Calculated properties

Task: estimate the r2SCAN result for tetragonal Pb2CdSnS4 in P4/mmm.
Answer: crystal density 6.489 g cm⁻³ and average nearest-neighbor distance 2.804 Å

Q: What does r2SCAN give for tetragonal Ga3B2Sb5 in I-4m2?
A: The crystal density is 5.751 g cm⁻³, the average nearest-neighbor distance is 2.487 Å, the lattice parameter a is 4.067 Å, the c is 29.32 Å and the avg. NN distance at the Ga site (4 neighbors) is 2.597 Å.